compound	space group	theory	result
ordered SrBr$_{1.5}$Cl$_{0.5}$	C2/m, #12	r2SCAN+rVV10	electron effective mass m* 0.42 m₀
CuScGeSe3	Cmcm	r2SCAN meta-GGA	magnitude of C$_{Q}$(Sc) 6.68 MHz; highest Sc NQR frequency 1.39 MHz; V$_{zz}$ at the Ge nucleus -0.75 ×10²¹ V/m²; asymmetry parameter of the electric field gradient at Ge 0.81; magnitude of C$_{Q}$(Ge) 3.56 MHz; highest Ge NQR frequency 0.560 MHz
LaBi$_{3}$Cr$_{4}$O$_{12}$	Pm, #6	r2SCAN+U	NN Cr–O separation 1.98 Å; NN Bi–O separation 2.31 Å; NN La–O separation 2.41 Å
TlBiSeCl$_{2}$	Cmcm, #63	HSE06 hybrid DFT	calculated band gap 1.0 eV